Simulation summary

Compound, Symmetry, Method, Result
RhPb2, #140, r2SCAN+rVV10, formation energy -0.1 eV per atom
CsPO2S, #2, r2SCAN+rVV10, "highest vibration at Γ, without the longitudinal shift 1217 cm⁻¹; scattering efficiency of the strongest Raman line between 120 and 400 cm⁻¹ 24.5 10⁻⁹ per cm and steradian; scattering efficiency of all the Raman lines between 120 and 400 cm⁻¹, longitudinal ones aside 156.9 10⁻⁹ per cm and steradian; share of the strongest Raman line between 120 and 400 cm⁻¹ in the spectrum's area 6 %"
ilmenite-type TiSnO3, -, "an independent-particle absorption spectrum (r2SCAN+rVV10, shifted to HSE06's gap)", birefringence at 589 nm 0.198; refractive index at 589 nm 2.52; calculated height of the onset of absorption above the band gap 0.48 eV
Sc2NS, #166, DFT (r2SCAN), formation energy -2.1 eV per atom